First-principles data

compound & theory & remark & hopping rate per path in the second easiest direction at 25 °C [s⁻¹] & hopping rate per path in the second easiest direction at 100 °C [s⁻¹] & hopping rate per path in the second easiest direction at 250 °C [s⁻¹] & hopping rate per path in the second easiest direction at 400 °C [s⁻¹] \\
\hline
a single Na adatom on bare InAs(110) & transition-state theory on rev-vdW-DF2 with r2SCAN+rVV10's prefactor & the same calculation in r2SCAN+rVV10 missed its lab check on barriers & 860 & 72000 & 1.1e+07 & 1.8e+08 \\